Simulation summary

Formula	Symmetry	System	Method	Remark	Net spin on the atom (in its Voronoi cell) [electrons]	Net s spin on the atom (in its PAW sphere) [electrons]	Net p spin on the atom (in its PAW sphere) [electrons]	Net d spin on the atom (in its PAW sphere) [electrons]
diamond cubic Si	Fd-3m, No. 227	complex of a silicon interstitial and a substitutional tin impurity (Si_i–Sn_Si), charge +1, spin 1/2, about Cs symmetry, nucleus: Si with 4 Si at 2.35 to 2.38 Å, 3.06 Å from the atom with the most spin, mean of 2 alike	HSE	this charge is never the stable one	0.021	0.002	0.002	0.002